DFT results

According to r2SCAN meta-GGA, intermetallic Ca3MgIn2 [Cmmm, orthorhombic] has an average Bader charge of Ca of 1.28 e, an average Bader charge of Mg of -0.48 e and an average Bader charge of In of -1.68 e.
According to r2SCAN meta-GGA, the sodium indium selenide NaInSe2 [R-3m, rhombohedral] has an average Bader charge of Na of 0.86 e, an average Bader charge of In of 1.28 e and an average Bader charge of Se of -1.07 e.
At the r2SCAN meta-GGA level, Y6Rh2Sn [Immm] shows an average Bader charge of Y of 1.19 e, an average Bader charge of Rh of -2.42 e and an average Bader charge of Sn of -2.28 e.
According to r2SCAN meta-GGA, the cerium cobalt antimonide CeCoSb2 [P4/nmm, tetragonal] has an average Bader charge of Ce of 1.47 e, an average Bader charge of Co of -0.25 e and an average Bader charge of Sb of -0.61 e.
According to r2SCAN meta-GGA, the yttrium scandium sulfide Y4Sc3S8 [C2/m, monoclinic] has an average Bader charge of Y of 1.83 e, an average Bader charge of Sc of 1.67 e and an average Bader charge of S of -1.54 e.
According to r2SCAN meta-GGA, calcite-type InBO3 has an average Bader charge of In of 2.07 e, an average Bader charge of B of 2.42 e and an average Bader charge of O of -1.50 e.
According to r2SCAN meta-GGA, intermetallic Zr4RhPt [I422, tetragonal] has an average Bader charge of Zr of 0.97 e, an average Bader charge of Rh of -1.73 e and an average Bader charge of Pt of -2.16 e.
According to r2SCAN meta-GGA, the sodium calcium iridium hydride NaCaIrH6 [F-43m, cubic] has an average Bader charge of Na of 0.85 e, an average Bader charge of Ca of 1.55 e, an average Bader charge of Ir of -0.07 e and an average Bader charge of H of -0.39 e.
According to r2SCAN+U, Na2Cr(CO3)(PO4) [P21/m] has an average Bader charge of Na of 0.90 e, an average Bader charge of Cr of 1.92 e, an average Bader charge of C of 2.37 e, an average Bader charge of P of 3.88 e and an average Bader charge of O of -1.43 e.
According to r2SCAN meta-GGA, MgInGaS4 [Imma] has an average Bader charge of Mg of 1.70 e, an average Bader charge of In of 1.47 e, an average Bader charge of Ga of 1.36 e and an average Bader charge of S of -1.13 e.
At the r2SCAN meta-GGA level, intermetallic Hf2Co [Pnma, orthorhombic] shows an average Bader charge of Hf of 1.13 e and an average Bader charge of Co of -2.25 e.
At the r2SCAN+rVV10 level, Y2S [P4/nmm] shows an average Bader charge of S of -1.74 e.
At the r2SCAN meta-GGA level, CaNi2Si [Pmmn] shows an average Bader charge of Ca of 1.40 e, an average Bader charge of Ni of -0.66 e and an average Bader charge of Si of -0.08 e.
At the r2SCAN meta-GGA level, the titanium silver carbide Ti3AgC [Pm-3m, cubic] shows an average Bader charge of Ti of 1.43 e, an average Bader charge of Ag of -1.94 e and an average Bader charge of C of -2.34 e.
At the r2SCAN+rVV10 level, C14H12O5 [P-1] shows an average Bader charge of C of 0.37 e, an average Bader charge of H of 0.07 e and an average Bader charge of O of -1.20 e.
According to r2SCAN+U+rVV10, AgNiF2 [R-3m] has an average Bader charge of Ag of 0.04 e, an average Bader charge of Ni of 1.45 e and an average Bader charge of F of -0.75 e.
At the r2SCAN+U level, CsMo2O13P3 [P2/c, monoclinic] shows an average Bader charge of Cs of 0.94 e, an average Bader charge of Mo of 2.72 e, an average Bader charge of P of 3.90 e and an average Bader charge of O of -1.39 e.
According to r2SCAN meta-GGA, the strontium rhodium gallium germanide SrRh2GaGe [P4/nmm, tetragonal] has an average Bader charge of Sr of 1.39 e, an average Bader charge of Rh of -0.84 e, an average Bader charge of Ga of 0.29 e and an average Bader charge of Ge of 0.01 e.
At the r2SCAN meta-GGA level, CuGdTeS [P2_1/c, monoclinic] shows an average Bader charge of Gd of 1.85 e, an average Bader charge of Cu of 0.23 e, an average Bader charge of Te of -0.83 e and an average Bader charge of S of -1.25 e.
At the r2SCAN meta-GGA level, Zn3NF3 [Pm-3m, cubic] shows an average Bader charge of Zn of 1.34 e, an average Bader charge of N of -1.63 e and an average Bader charge of F of -0.80 e.
According to r2SCAN meta-GGA, the barium manganese silver phosphide BaMnAgP [P4/nmm, tetragonal] has an average Bader charge of Ba of 1.26 e, an average Bader charge of Mn of 0.77 e, an average Bader charge of Ag of -0.46 e and an average Bader charge of P of -1.57 e.
According to r2SCAN meta-GGA, intermetallic Ba2Mg4InSn3 [P-4m2, tetragonal] has an average Bader charge of Ba of 1.22 e, an average Bader charge of Mg of 1.42 e, an average Bader charge of In of -1.25 e and an average Bader charge of Sn of -2.29 e.
At the r2SCAN meta-GGA level, the hafnium manganese germanide Hf2Mn3Ge [P6_3/mmc, hexagonal] shows an average Bader charge of Hf of 1.17 e, an average Bader charge of Mn of -0.37 e and an average Bader charge of Ge of -1.23 e.
According to r2SCAN meta-GGA, the strontium platinum tin antimonide SrPt2SnSb [P2_1/m, monoclinic] has an average Bader charge of Sr of 1.45 e, an average Bader charge of Pt of -1.15 e, an average Bader charge of Sn of 0.52 e and an average Bader charge of Sb of 0.35 e.
According to r2SCAN meta-GGA, the manganese cobalt carbide Mn22CoC6 [Fm-3m, cubic] has an average Bader charge of Mn of 0.43 e, an average Bader charge of Co of -0.40 e and an average Bader charge of C of -1.52 e.
According to r2SCAN meta-GGA, La3Ni2Si4 [C2/m] has an average Bader charge of La of 1.37 e, an average Bader charge of Ni of -0.80 e and an average Bader charge of Si of -0.63 e.
According to r2SCAN+rVV10, the cesium indium gallium sulfide Cs2InGaS4 [Fddd, orthorhombic] has an average Bader charge of Cs of 0.84 e, an average Bader charge of In of 1.26 e, an average Bader charge of Ga of 1.28 e and an average Bader charge of S of -1.05 e.
At the r2SCAN+U level, Na2LiNi3O6 [P-1] shows an average Bader charge of Na of 0.86 e, an average Bader charge of Li of 0.91 e, an average Bader charge of Ni of 1.43 e and an average Bader charge of O of -1.15 e.
At the r2SCAN meta-GGA level, the radium actinium bismuth oxide Ra2AcBiO6 [R-3, rhombohedral] shows an average Bader charge of Ra of 1.62 e, an average Bader charge of Bi of 2.56 e, an average Bader charge of Ac of 2.23 e and an average Bader charge of O of -1.34 e.
According to r2SCAN+rVV10, the lanthanum tin selenide LaSnSe [I4/mmm, tetragonal] has an average Bader charge of La of 1.71 e, an average Bader charge of Sn of -0.44 e and an average Bader charge of Se of -1.26 e.
At the r2SCAN+U level, the sodium barium manganese oxide NaBa4Mn2O9 [P321, trigonal] shows an average Bader charge of Na of 0.86 e, an average Bader charge of Ba of 1.57 e, an average Bader charge of Mn of 1.96 e and an average Bader charge of O of -1.23 e.
At the r2SCAN meta-GGA level, intermetallic Cu12ZnAl3 [P4/mmm, tetragonal] shows an average Bader charge of Cu of -0.42 e, an average Bader charge of Zn of 0.22 e and an average Bader charge of Al of 1.61 e.